Calculated properties

compound & functional & remark & result \\
\hline
glassy In7Te76S17 & r²SCAN+rVV10 & a learned potential made the glass & mass density (ρ) 5.377 g/cm^3; Young modulus 20.0 GPa; mean coordination 2.47; average bond length 2.732 Å; per-atom formation energy 0.0118 eV atom⁻¹ \\
glassy 77SiO2-23MgO (mol%) & r²SCAN+rVV10 & a learned potential made the glass & mass density (ρ) 2.324 g/cm^3; Young modulus 66.7 GPa; average cation CN 4.09; average bond length 1.717 Å; per-atom formation energy -2.95 eV atom⁻¹ \\
glassy 57.1ZrO2-37TiO2-5.8La2O3 (mol%) & r²SCAN+rVV10 & a learned potential made the glass & mass density (ρ) 5.092 g/cm^3; Young modulus 112 GPa; average cation CN 6.31; average bond length 2.125 Å; per-atom formation energy -3.56 eV atom⁻¹ \\
amorphous In67Sn17Zr10Zn6 oxide & r²SCAN+rVV10 & a learned potential made the glass & mass density (ρ) 6.634 g/cm^3; Young modulus 112 GPa; average cation CN 5.71; average bond length 2.135 Å; per-atom formation energy -1.97 eV atom⁻¹ \\
melt-quenched amorphous Mo52Ta26Ti22 & r²SCAN & a learned potential made the glass & mass density (ρ) 10.57 g/cm^3; mean coordination 12.9; average bond length 2.924 Å; per-atom formation energy 0.172 eV atom⁻¹ \\
amorphous Ge23Sb23Se29Te25 & r²SCAN+rVV10 & a learned potential made the glass & mass density (ρ) 5.312 g/cm^3; Young modulus 22.0 GPa; mean coordination 2.77; average bond length 2.654 Å; per-atom formation energy -0.0632 eV atom⁻¹ \\
glassy Hf0.55Al0.45O1.121N0.436 & r²SCAN+rVV10 & a learned potential made the glass & mass density (ρ) 7.485 g/cm^3; Young modulus 169 GPa; average cation CN 5.36; average bond length 2.020 Å; per-atom formation energy -2.92 eV atom⁻¹ \\
amorphous Fe69P16B15 & r²SCAN & a learned potential made the glass & mass density (ρ) 6.907 g/cm^3; mean coordination 11.5; average bond length 2.463 Å; per-atom formation energy -0.0929 eV atom⁻¹ \\
glassy 23.1Al2O3-46.2SiO2-20Y2O3-10.8P2O5 (mol%) & r²SCAN+rVV10 & a learned potential made the glass & mass density (ρ) 3.333 g/cm^3; Young modulus 87.1 GPa; average cation CN 4.79; average bond length 1.910 Å; per-atom formation energy -3.19 eV atom⁻¹ \\
glassy Hf0.68Al0.18Zr0.14O1.437N0.315 & r²SCAN+rVV10 & a learned potential made the glass & mass density (ρ) 8.365 g/cm^3; Young modulus 164 GPa; average cation CN 6.01; average bond length 2.090 Å; per-atom formation energy -3.25 eV atom⁻¹ \\
amorphous Ti35Zr6Te59 oxide & r²SCAN+rVV10 & a learned potential made the glass & mass density (ρ) 4.986 g/cm^3; Young modulus 60.6 GPa; average cation CN 4.66; average bond length 1.955 Å; per-atom formation energy -2.01 eV atom⁻¹ \\
amorphous Ta57Ti43 oxide & r²SCAN+rVV10 & a learned potential made the glass & mass density (ρ) 6.308 g/cm^3; Young modulus 95.9 GPa; average cation CN 5.62; average bond length 1.942 Å; per-atom formation energy -3.12 eV atom⁻¹ \\
melt-quenched amorphous Co75Si13B12 & r²SCAN & a learned potential made the glass & mass density (ρ) 7.950 g/cm^3; mean coordination 12.1; average bond length 2.440 Å; per-atom formation energy -0.0471 eV atom⁻¹ \\
glassy 51HfO2-27TiO2-22SiO2 (mol%) & r²SCAN+rVV10 & a learned potential made the glass & mass density (ρ) 6.427 g/cm^3; Young modulus 121 GPa; average cation CN 5.62; average bond length 1.986 Å; per-atom formation energy -3.42 eV atom⁻¹ \\
amorphous Ge31Ga11Se50S8 & r²SCAN+rVV10 & a learned potential made the glass & mass density (ρ) 4.472 g/cm^3; Young modulus 26.7 GPa; mean coordination 2.91; average bond length 2.431 Å; per-atom formation energy -0.300 eV atom⁻¹ \\
glassy Sb17Ge9Se74 & r²SCAN+rVV10 & a learned potential made the glass & mass density (ρ) 4.628 g/cm^3; Young modulus 15.6 GPa; mean coordination 2.39; average bond length 2.493 Å; per-atom formation energy -0.0984 eV atom⁻¹ \\